Calculated properties

hydroxylated α-cristobalite SiO2(101) (single silanols, 4.9 OH/nm²), band of the Si-O stretch of OH bonded to Hf and Si (one mode per cell) at the reacting site after the step O-H* + Hf(OMe)4 → O-Hf(OMe)3* + MeOH, A_cell = 1.6 nm²; rev-vdW-DF2 (remark: not checked against measurements; the product may have lower forms); surface-normal component of the infrared intensity per cell: 45 km/mol